First-principles data

SrCuSn2 (Cmcm, No. 63) was studied in r2SCAN meta-GGA, where its Cu quadrupolar coupling magnitude equals 7.46 MHz and its max. NQR freq. (Cu) equals 3.73 MHz.
Within r²SCAN+rVV10, AgTa4Se6S2 (C2/m, No. 12) is found to have a reflectivity at 450 nm of 32 %, a reflectivity at 550 nm of 31 %, a reflectivity at 633 nm of 29 % and a reflectivity at 650 nm of 29 %.
Ba2IrAuN (P4/mmm, No. 123) was studied in r²SCAN+rVV10, where its small-sphere absorption in water over the 400–700 nm range equals 22 μm²/μm³ and its small-sphere absorption in water over the 700–1350 nm range equals 11 μm²/μm³.
Within r²SCAN+rVV10, K2TiTeSe2 (Cmcm) is found to have a number of electrons in occupied 3p states per K atom of 6.0, an occupied K 3p band center relative to the valence band maximum of -14.01 eV, a number of electrons in occupied 3d states per Ti atom of 2.7, an occupied Ti 3d band center relative to the valence band maximum of -2.30 eV, a number of electrons in occupied 5s states per Te atom of 1.8 and an occupied Te 5s band center relative to the valence band maximum of -10.02 eV.